| Compound | System | Theory | Remark | Charge state stable throughout the band gap of In0.5Ga0.5As [e] |
|---|---|---|---|---|
| In on Al's site near the interface of Al2O3 on As-terminated In0.5Ga0.5As(001) | a-Al2O3 region, 1.3 Å from interface 1 (top face of As-terminated In0.5Ga0.5As(001) facing Al2O3), 4-fold coordinated to O | TASK | one site in one model; shallow levels aren't counted | 0.00 |